DFT results

* Al-terminated AlB2(0001)–Ir(001) interface: r²SCAN+rVV10 interface distance d_int 1.70 Å
* WSi2(110)/BaCu2S2(001): r²SCAN+rVV10 (remark: this method failed a lab check: work of separation) work of separation (WoS) 2.15 J/m^2
* ZnWO4(010)/trigonal La2O3(0001): r²SCAN+rVV10 work of separation (WoS) 0.76 J/m^2, shortest interatomic distance across the interface 1.97 Å, interface dipole (ID) 0.78 eV
* Co2FeGa(100)/MgIn2S4(100): r²SCAN+rVV10 (remark: this method failed a lab check: work of separation) work of separation (WoS) 1.98 J/m^2
* 2D heterostructure YOI/PbBi2Te4: r²SCAN+rVV10 binding energy E_b 11.56 meV/Å^2, vertical distance between the layers 3.795 Å, interfacial dipole shift -0.10 eV
* MgGeAs2(110)/CdSiAs2(110) heterointerface: r²SCAN+rVV10 with HSE06 band edges (remark: not checked against measurements) valence band step from CdSiAs2 to MgGeAs2 -0.12 eV, conduction band step from CdSiAs2 to MgGeAs2 -0.06 eV
* TaNi2(001)/SrGa4(112): r²SCAN+rVV10 work of separation (WoS) 3.07 J/m^2, shortest interatomic distance across the interface 2.36 Å, work function of TaNi2 minus that of SrGa4 1.38 eV
* HfSiO4(100)–Pb(111) interface: r²SCAN+rVV10 interface distance d_int 2.41 Å
* BaSi2O5(100)/ScBO3(10-14): r²SCAN+rVV10 work of separation (WoS) 0.97 J/m^2, shortest interatomic distance across the interface 2.23 Å, interface dipole (ID) -3.69 eV
* bcc W(111)/MoSe2(0001) stack: r²SCAN+rVV10 with HSE06 band edges (remark: this method failed a lab check: a barrier's change between two metals on one substrate) n-SBH 0.72 eV, p-SBH 0.69 eV
* LiTl(110)/Hf2N2S(01-11): r²SCAN+rVV10 (remark: this method failed a lab check: work of separation) work of separation (WoS) 0.87 J/m^2
* Ni3Ga gate on amorphous ZrO2: r2SCAN (remark: a learned potential made the glass; this method failed a lab check: effective work function on HfO₂) effective work function 4.278 eV
* ScN(001)–K(110) interface: r²SCAN+rVV10 (remark: this method failed its lab check) interfacial cleavage energy 0.33 J/m^2, effective work of adhesion min(W_sep, 2γ_metal) 0.26 J/m^2, wetting angle 0 degrees
* Sr0.5Pb0.5Hf0.25Ti0.75O3/KTaO3, (001) orientation, at the in-plane lattice constant of KTaO3: a dielectric-dependent hybrid with spin–orbit coupling (remark: this method failed a lab check: barrier for electrons) conduction band step from Sr0.5Pb0.5Hf0.25Ti0.75O3 to KTaO3 0.030 eV
* P21/m MoTe2(001) on P63/mmc InGaO3(10-12): r²SCAN+rVV10 with HSE06 band edges (remark: this method failed a lab check: a barrier's change between two metals on one substrate) n-SBH -0.12 eV, p-SBH 3.41 eV
* LiYF4(112)–Cd(0001) interface: r²SCAN+rVV10 interface distance d_int 2.69 Å
* Cmc21 Si2N2O(010) on P63/mmc Ti(10-10): r²SCAN+rVV10 (remark: an idealized interface; this method failed its lab check) ion-clamped inverse interfacial capacitance C_i⁻¹ -1.7 m²/F, interface contribution to EOT (frozen ions) -0.6 Å
* 3C-SiC(001) covered by ZrH: r2SCAN interface energy E_int 0.87 J/m^2
* Mg2V2O7(001)/MnS(100) heterointerface: r²SCAN+rVV10 with HSE06 band edges valence band step from MnS to Mg2V2O7 -3.25 eV, conduction band step from MnS to Mg2V2O7 -1.85 eV
* Fm-3m HgF2(100) on R-3m CaCN2(01-12): r²SCAN+rVV10 work of separation (WoS) 1.18 J/m^2, shortest interatomic distance across the interface 2.13 Å, interface dipole (ID) 2.30 eV
* CaF2(111)/ML WSe2: r²SCAN+rVV10 (remark: this method missed its lab check) total (electronic + ionic) dielectric constant of the film's bulk phase along the interface normal 7.05, electronic contribution to the film material's bulk dielectric constant along the normal 2.20
* MoTeSe on PtTeSe: r²SCAN+rVV10 binding energy E_b 16.36 meV/Å^2, vertical distance between the layers 3.435 Å, interfacial dipole shift -0.091 eV
* Pnma NiSi(111) on P-4m2 CdZnTe2(100) [zincblende (110)]: r²SCAN+rVV10 (remark: this method failed a lab check: work of separation) work of separation (WoS) 1.35 J/m^2
* TiAl(110)/KErS2(0001): r²SCAN+rVV10 (remark: this method failed a lab check: work of separation) work of separation (WoS) 0.25 J/m^2